Computed values

PbCs₂Cl₂I₂ (I4/mmm, No. 139); PET-OMAD-S (machine-learned potential); formation enthalpy: -1.5 eV atom⁻¹
SnYLa₂ (P4/mmm, No. 123); r2SCAN+SOC; electronic density of states near the Fermi level (within about 0.2 eV): 1.177 states/eV per atom; average Fermi velocity: 3.199 10⁵ m/s
BiCsSTe (R3m, No. 160); HSE06; computed energy band gap: 1.9 eV
Al4N2PAs (I-42m); HISS; atomic volume: 15 Å3/atom
ZrAg (P-3m1, No. 164); r2SCAN; computed energy band gap: 0.0 eV
ordered KNaSe₀.₅Te₀.₅ (P4mm, No. 99); PET-OMAD-S (machine-learned potential); bulk modulus: 18 GPa
AgMgRbTe₂ (I-4m2, No. 119), +1% [001] uniaxial strain; GW (G0W0 from HSE06); computed minimum direct energy gap: 2.831 eV
ordered Hg₀.₅Zn₀.₅Se₀.₇₅S₀.₂₅ (C2, No. 5); PBEsol; bulk modulus: 60 GPa
PbSn₃O₈ (Pm, No. 6); LDA; computed energy band gap: 0.4 eV
Bi₂Mg₄AsPO₁₂ (Amm2, No. 38), at 1.5 GPa; PBEsol; atomic volume: 12 Å3/atom
Be (P63/mmc), +5.4% shear strain between [0001] and [11-20]; MN12-SX; electronic density of states near the Fermi level (within about 0.2 eV): 0.056 states/eV per atom
Ba2SnGe (Amm2); HSE06; atomic volume: 37 Å3/atom
Cu2NiSiO4 (P2/m); HSE06; highest spin magnetic moment among all atomic sites: 1.710 Bohr magnetons
RhTi₃ (Cmcm, No. 63); PET-OMAD-S (machine-learned potential); min. optical phonon freq. at Γ (imag. as negative): 105.9 cm-1
hexagonal Sb2Te (P-3m1), +3% biaxial strain in the (0001) plane, other dimensions held; rVV10; electronic density of states near the Fermi level (within about 0.2 eV): 0.051 states/eV per atom; strain energy: 17.29 meV per atom; average of the two in-plane principal stresses (tension taken as positive): 2.583 GPa
In2Ga3NAs4 (R3m), +2% biaxial strain in the (0001) plane; r2SCAN; strain energy: 8.523 meV per atom; average of the two in-plane principal stresses (tension taken as positive): 2.961 GPa